First-principles data

Compound; Case; Functional; Remark; ETS − E(separately adsorbed products) [eV]
the reaction RhF* → Rh* + F* on Rh(111) precovered with 23.8 B per nm²; 1.01 nm² cell; RPBE//rev-vdW-DF2; "the surface itself rearranges; the layer rearranges into a lower form than its reference; an adsorbed state may be short-lived; the layer has a lower arrangement that the search missed; the saddle has no imaginary mode on a rigid slab; counts from the reactant's rearranged layer"; 1.74